{"formula": "cubic zinc monoselenide", "case": "Ge_Zn center, [defect] = 1×10²⁰ cm⁻³, q = +2, ignoring scattering from mobile carriers", "xc": "r2SCAN + T-matrix and Boltzmann transport", "remark": "this method missed its lab check on dopants that give free carriers; the defect's scattering is probably a little low; the change in the bonds probably reaches beyond the atoms calculated", "phonon heat conductivity at a temperature of 200 K [W/m·K]": 21.7, "phonon heat conductivity at a temperature of 400 K [W/m·K]": 10.9, "phonon heat conductivity at a temperature of 600 K [W/m·K]": 7.10}